PET-OMat-S (machine-learned potential) run on Hg4Zn4S7Se [P3m1], under uniaxial strain of -4.5% in the [0001] direction finished: lowest optical phonon at the zone centre (negative if imaginary) = 17.52 cm⁻¹
GGA-PBE run on scandia [R3m] finished: lowest optical phonon at the zone centre (negative if imaginary) = 128.5 cm⁻¹
PET-MAD-S 1.6 (machine-learned potential) run on LaCu2Si2 [I4/mmm] finished: lowest optical phonon at the zone centre (negative if imaginary) = 81.34 cm⁻¹
MACE-MPA-0 (machine-learned potential) run on HfNbC2 [P-6m2] finished: lowest optical phonon at the zone centre (negative if imaginary) = 52.10 cm⁻¹
PET-OMAD-S (machine-learned potential) run on ZrNbCSi [R3m] finished: lowest optical phonon at the zone centre (negative if imaginary) = 151.7 cm⁻¹
GGA-PBE run on lanthanum yttrium oxide [P3m1] finished: lowest optical phonon at the zone centre (negative if imaginary) = 112.7 cm⁻¹, mean electronic relative permittivity = 4.607, long-wavelength refractive index (mean over directions) = 2.147, birefringence (extraordinary less ordinary index) = -0.049
r2SCAN+D4 run on ordered Cd0.5Hg0.5S [R3m] finished: lowest optical phonon at the zone centre (negative if imaginary) = 28.25 cm⁻¹
GGA-PBE run on cubic barium fluoride [Fm-3m] finished: lowest optical phonon at the zone centre (negative if imaginary) = 170.1 cm⁻¹, mean electronic relative permittivity = 2.317 [measured: electronic permittivity 2.16]
DFT-LDA run on AgBiPI [R3m] finished: lowest optical phonon at the zone centre (negative if imaginary) = 64.56 cm⁻¹
SevenNet-0 (machine-learned potential) run on W2CO [P-6m2] finished: lowest optical phonon at the zone centre (negative if imaginary) = -276.0 cm⁻¹
MACE-MPA-0 (machine-learned potential) run on MnCrB7C [Pm] finished: lowest optical phonon at the zone centre (negative if imaginary) = 178.3 cm⁻¹
MACE-MPA-0 (machine-learned potential) run on Mn3AgZn2 [Cmmm] finished: lowest optical phonon at the zone centre (negative if imaginary) = 99.74 cm⁻¹
GGA-PBEsol run on HgAs2O6 [P-31m], biaxial ε∥ = +1.5%, (0001) plane finished: lowest optical phonon at the zone centre (negative if imaginary) = 97.93 cm⁻¹
GGA-PBEsol run on NbSeTe, sheet finished: lowest optical phonon at the zone centre (negative if imaginary) = -89.31 cm⁻¹
rev-vdW-DF2 run on boron arsenide [P-6m2] finished: lowest optical phonon at the zone centre (negative if imaginary) = 28.46 cm⁻¹
PET-OMat-S (machine-learned potential) run on Ru3Zr2N5 [R-3m] finished: lowest optical phonon at the zone centre (negative if imaginary) = -156.5 cm⁻¹
GGA-PBEsol run on SnSb2S2Te2, two-dimensional structure finished: lowest optical phonon at the zone centre (negative if imaginary) = 30.42 cm⁻¹
revPBE run on TiTaRu2 [Fm-3m], at 3 GPa finished: lowest optical phonon at the zone centre (negative if imaginary) = 165.9 cm⁻¹
GGA-PBEsol run on α-Al2O3 [R-3c], at 12 GPa finished: lowest optical phonon at the zone centre (negative if imaginary) = 323.1 cm⁻¹, mean electronic relative permittivity = 3.215 [measured: Al2O3 (R-3c) at ambient pressure: electronic permittivity 3.1 (single crystal, 300 K)]
EAM (force field) run on Zr3Ag [Pm-3m], biaxial ε∥ = -1%, (001) plane finished: lowest optical phonon at the zone centre (negative if imaginary) = 118.1 cm⁻¹
GGA-PBEsol run on delta-tungsten mononitride [P-6m2], -1.5% biaxial (11-20) strain at constant perpendicular cell length finished: lowest optical phonon at the zone centre (negative if imaginary) = 513.1 cm⁻¹
GGA-PBEsol run on CdHgSeTe [P3m1], under uniaxial strain of -0.5% in the [0001] direction finished: lowest optical phonon at the zone centre (negative if imaginary) = 25.14 cm⁻¹
GGA-PBEsol run on ZrPtSi [Pnma] finished: lowest optical phonon at the zone centre (negative if imaginary) = 79.62 cm⁻¹
r2SCAN meta-GGA run on Ti [P6/mmm] finished: lowest optical phonon at the zone centre (negative if imaginary) = 153.4 cm⁻¹
DFT-LDA run on ordered Ge0.875Si0.125 [Pmm2], biaxial ε∥ = +1.5%, (100) plane finished: lowest optical phonon at the zone centre (negative if imaginary) = 78.28 cm⁻¹
DFT-LDA run on Ga2BAs3 [Imm2], -3% biaxial (010) strain at constant perpendicular cell length finished: lowest optical phonon at the zone centre (negative if imaginary) = 72.24 cm⁻¹
GGA-PBE run on wurtzite indium(III) antimonide [P6_3mc] finished: lowest optical phonon at the zone centre (negative if imaginary) = 29.94 cm⁻¹
GGA-PBEsol run on SnSSe, two-dimensional structure finished: lowest optical phonon at the zone centre (negative if imaginary) = -104.6 cm⁻¹
SevenNet-l3i5 (machine-learned potential) run on La3ScGe3 [P-6m2] finished: lowest optical phonon at the zone centre (negative if imaginary) = 69.23 cm⁻¹
MACE-MPA-0 (machine-learned potential) run on Mg2ZrO4 [Imma] finished: lowest optical phonon at the zone centre (negative if imaginary) = 73.27 cm⁻¹
GGA-PBEsol run on hcp cadmium metal [P6_3/mmc], biaxial ε∥ = -3%, (10-10) plane finished: lowest optical phonon at the zone centre (negative if imaginary) = 16.56 cm⁻¹
MACE-MPA-0 (machine-learned potential) run on NaSr2AsCl2 [P-6m2] finished: lowest optical phonon at the zone centre (negative if imaginary) = 32.94 cm⁻¹